In_Mo defect 4.6 Å beneath the Si-terminated hexagonal MoSi<sub>2</sub>(10-11) surface was studied in rev-vdW-DF2 (remark: this method missed its lab check on pure metals), where its substitution energy (In taken from gaseous InH3 minus 3/2 H2, Mo returned to solid Mo) equals 2.46 eV. SiMe3Cl adsorbed on α-cristobalite SiO2(101) with 4.9 Cl per nm² (coverage 0.61 × 10¹⁴ cm⁻², molecular state) was studied in rev-vdW-DF2//r2SCAN+rVV10 (remark: not checked against measurements), where its adsorption energy (negative if bound) equals -0.29 eV. Within RPBE on r2SCAN geometries, dissolved Sb in Pd2Si in P-62m (rich limits set by the pure elements or spontaneous vacancies, ignoring other compounds) (remark: the same calculation in r2SCAN missed its lab check; this route is in doubt) is found to have an equilibrium activation energy of diffusion by Pd vacancies, from its most stable site (Pd-rich) of 5.17 eV and an equilibrium activation energy of diffusion by Pd vacancies, from its most stable site (Si-rich) of 1.23 eV. The recoil ejection of HfF from the surface of reconstructed F-terminated a-HfO<sub>2</sub> surface (kick along the outward surface normal applied to HfF as a unit, bridging ligands included, 4 Hf-O, 2 Hf-F and 1 F-Hf surface bonds, Hf 3.49 Å beneath the topmost atom, 1.19 nm² supercell, T = 0 K) was studied in r2SCAN (remark: a learned potential made the glass), where its mean Bader charge of the F bonded to it (before the kick) equals -0.73 e, its mean Bader charge of the Hf bonded to it (before the kick) equals 2.71 e and its mean Bader charge of the O bonded to it (before the kick) equals -1.30 e. Within transition-state theory with Eckart tunneling on PBE0-D3(BJ)//ωB97X-D3(BJ), the gas-phase reaction Al(CH<sub>3</sub>)<sub>3</sub> + CH<sub>3</sub>SH → Al(CH<sub>3</sub>S)(CH<sub>3</sub>)<sub>2</sub> + CH<sub>4</sub> (remark: the same calculation in ωB97M-V missed its lab check on rates) is found to have a log10 of the rate constant in cm³ molecule⁻¹ s⁻¹ (100 °C, high-pressure limit) of -14.4, a log10 of the rate constant in cm³ molecule⁻¹ s⁻¹ (200 °C, high-pressure limit) of -14.3, a log10 of the rate constant in cm³ molecule⁻¹ s⁻¹ (300 °C, high-pressure limit) of -14.2 and a log10 of the rate constant in cm³ molecule⁻¹ s⁻¹ (400 °C, high-pressure limit) of -14.1. Si-C scission of SiF<sub>3</sub>-CH<sub>2</sub>F by OH⁻ in water, modelling a low-k film before or after plasma exposure (extra explicit waters: 3, etchant: 1 M, mechanism: associative) was studied in DLPNO-CCSD(T)/CBS//B3LYP-D4 plus ωB97M-V/SMD solvation (remark: this method missed its lab check), where its Gibbs energy barrier at 25 °C (largest rise from the reactants or any minimum reached first) equals 145.6 kJ/mol and its log10 of the Eyring rate per bond in s⁻¹ (25 °C, 1 mol/L of etchant) equals -12.7. Within HSE06, Ru on Zr's site in monoclinic ZrO2 in P21/c (charge 0, spin 1, about C1 symmetry, nucleus: O with 1 Ru at 1.89 Å and 2 Zr at 2.11 to 2.21 Å, 1.89 Å from the atom with the most spin) is found to have a net p spin on the atom (in its PAW sphere) of 0.119 electrons. Within HSE06 (partly with r2SCAN force constants) + T-matrix and Boltzmann transport, the Mg<sub>C</sub> defect in zinc-blende silicon carbide (spin-1/2 defect with net charge +1, off-site Mg in a vacancy-interstitial-type geometry, free-carrier scattering omitted) (remark: the same calculation in r2SCAN missed its lab check on dopants that give free carriers; the defect's scattering is probably a little low; leaves out scattering by the defect's spin or reorientation; may not be converged in the phonon mesh; rough, as its electronic state depends on the k-points) is found to have a lattice thermal conductivity at 300 K (1e17 defects/cm³) of 536 W/(m K), a lattice thermal conductivity at 300 K (1e18 defects/cm³) of 497 W/(m K), a lattice thermal conductivity at 300 K (1e19 defects/cm³) of 350 W/(m K) and a lattice thermal conductivity at 300 K (1e20 defects/cm³) of 157 W/(m K). the surface reaction AlI<sub>3</sub>(ads) → AlI<sub>2</sub>(ads) + I(ads) on Al/Ni-terminated NiAl(110) initially covered with CH<sub>2</sub>CHCH<sub>2</sub> at 3.2 per nm² (supercell area of 0.94 nm²) was studied in rev-vdW-DF2 (remark: this method missed its lab check on clean surfaces' barriers; the layer rearranges into a higher form than its reference, and a lower one may exist; the surface itself rearranges), where its activation barrier from the adsorbed reactant equals 0.38 eV. The Rh<sub>Si</sub> defect in beta-silicon nitride (charge -1, spin 1, about C1 symmetry, nucleus: Si with 4 N at 1.66 to 1.75 Å, 3.11 Å from the atom with the most spin) was studied in HSE06 (remark: the isotropic part lacks core polarization), where its isotropic ²⁹Si hyperfine coupling a equals -6.25 MHz and its axial ²⁹Si hyperfine coupling b (A∥ = a + 2b) equals 0.59 MHz. a free-standing (101) film of 8 cation layers cut from polar orthorhombic (Pca21) Hf0.5Zr0.5O2 (polar axis c, Hf and Zr in alternate planes, with 1 × (3 O replaced by 2 N) on each face per 37 Å² cell, faces named by its polarization as cut) was studied in r2SCAN+rVV10 (remark: not checked against measurements; the film left that phase as it relaxed, and what it became depends on the search), where its excess energy per surface area (mean of both faces, relative to the crystal and free NH3 and H2O at 0 K) equals 4.038 J/m², its energy relative to the bulk monoclinic (P21/c) phase and free NH3 and H2O at 0 K equals 1198.2 meV per cation and its vacuum level at the polarization's positive face minus that at its negative face equals 0.07 eV. the gas-phase silylation Ta((CH3)3CN)(N(CH3)2)3 + SiHCl3 → Ta((CH3)3CN)(N(CH3)2)2(SiCl3) + HN(CH3)2 was studied in transition-state theory with Eckart tunneling on r2SCAN-D4//ωB97X-D3(BJ) (remark: not checked against measurements; one step's saddle wasn't found in DFT), where its log10 of the rate constant in cm³ molecule⁻¹ s⁻¹ (100 °C, high-pressure limit) equals -21.0, its log10 of the rate constant in cm³ molecule⁻¹ s⁻¹ (200 °C, high-pressure limit) equals -19.7, its log10 of the rate constant in cm³ molecule⁻¹ s⁻¹ (300 °C, high-pressure limit) equals -18.9 and its log10 of the rate constant in cm³ molecule⁻¹ s⁻¹ (400 °C, high-pressure limit) equals -18.3. An O atom (bonded to O, and to P of the surface) of intact adsorbed O2 on bare InP(110) (coverage 0.68 per nm²) was studied in r2SCAN ΔSCF on r2SCAN+rVV10 geometries (remark: not checked against measurements; a bond of the surface opens; less sure, as electrons probably drifted into a level that the hole pulls down), where its core-level O 1s binding-energy shift (relative to O bonded to 2 H in gaseous H2O) equals -2.91 eV and its final-state (screening) part of the O 1s shift (relative to O bonded to 2 H in gaseous H2O) equals -5.10 eV. the first transition state in the aqueous cleavage of the Si-B bond of SiF3-BH3⁻ (a cluster model of boron-doped silicon) by HF2⁻ (3 further explicit waters, etchant at 1 mol/L, associative path; at this point: Si-F forms and H transfer) was studied in B3LYP-D4/C-PCM (remark: continuum solvation is poor at so high a charge), where its Si-B distance (bond to the leaving group) equals 1.984 Å, its magnitude of the imaginary frequency equals 136 cm-1, its Si-F distance (forming bond) equals 2.140 Å and its angle between the forming bond and the bond to the leaving group equals 89 degrees. Within r2SCAN molecular dynamics, a PKA on the O sublattice of disilicon dinitride oxide (sinoite-type, a > b > c, coordinated by 2 Si, 200-atom cell, T = 0 K, initial velocity along [-0.39 1 -0.21], 48° from a bond vector toward a neighbor, aimed to miss the N atom 2.6 Å ahead by 0.6 Å, one run at a recoil energy of 22.6 eV) is found to have a distance of the struck atom from its site (at 312.36 fs) of 5.96 Å. Within rev-vdW-DF2//r2SCAN+rVV10, a neutral Sb atom on As's site in clean InAs(111)B(2×2) slab (1.92 nm² supercell) (remark: r2SCAN+rVV10 missed its lab check) is found to have a segregation energy from the fifth atomic layer to an adatom's place (negative if favourable) of -0.40 eV, a segregation energy from the fifth atomic layer to the top atomic layer (a site that bears an adatom) (negative if favourable) of -0.08 eV, a segregation energy from the fifth atomic layer to the top atomic layer (a threefold site) (negative if favourable) of -0.22 eV and a segregation energy from the fifth atomic layer to the third atomic layer (negative if favourable) of -0.02 eV.